Computed values

Q: What does HSE06 hybrid DFT give for the Vac_Al–C_Al pair in alpha-Al2O3 (R-3c) (charge +2, spin 2, about C1 symmetry, nucleus: Al with 6 O at 1.83 to 2.01 Å, 1.86 Å from the atom with the most spin) (remark: the ground state is unsure)?
A: The quadrupole coupling eQVzz/h of ²⁷Al is -2.84 MHz, the field-gradient asymmetry η is 0.69, the net spin on the atom (in its Voronoi cell) is -0.008 electrons, the net s spin on the atom (in its PAW sphere) is -0.003 electrons, the net p spin on the atom (in its PAW sphere) is -0.005 electrons and the net d spin on the atom (in its PAW sphere) is -0.001 electrons.